SevenNet-l3i5 (machine-learned potential) run on MnInF₆ (#166) (remark: without LO-TO splitting) finished: highest zone-center phonon = 511 cm⁻¹